DFT-LDA predicts that Pd3Na (I4/mmm) ((001) plane strained biaxially by +3%) has an average DOS within approximately ±0.2 eV of the Fermi level of 1.294 states/eV per atom and a Fermi velocity averaged over the Fermi surface of 1.805 10⁵ m/s. PET-MAD-S 1.6 (machine-learned potential) predicts that hexagonal zinc telluride (P6_3mc) ((0001) plane strained biaxially by -1.5%) has an energy difference ΔE with respect to the unstrained lattice of 4.205 meV/atom and an average of the two in-plane principal stresses (tension taken as positive) of -1.612 GPa. rev-vdW-DF2 gives PbSi3C2Ge2 (P3m1) an average volume per atom of 16.6 Å³/atom. DFT-LDA gives CdSnSSe (Pm) a wavenumber of the lowest-lying optical phonon at the Brillouin zone centre (negative if imaginary) of 16.63 cm⁻¹.